Computed values

amorphous SiO₂ with 4.1 OH/nm², HfCl4 adsorbed on a full inhibitor layer of trimethoxy(propyl)silane (bound by Si(nPr)(OMe)3 + H* → SiC5H13O2* + CH4O; 2.8 per nm²), less one molecule per cell,, slab cell with a surface area of 1.45 nm² by transition-state theory on rev-vdW-DF2//r²SCAN+rVV10 (remark: not checked against measurements; one patch of a glass that a learned potential made; the slab has a lower form; with estimated vibrations) -> kB T² d ln k_des/dT for molecular desorption at 250 °C 1.06 eV, base-10 logarithm of the rate constant for desorption of the intact molecule in s⁻¹ at 150 °C 5.0, base-10 logarithm of the rate constant for desorption of the intact molecule in s⁻¹ at 250 °C 7.5, base-10 logarithm of the rate constant for desorption of the intact molecule in s⁻¹ at 350 °C 9.1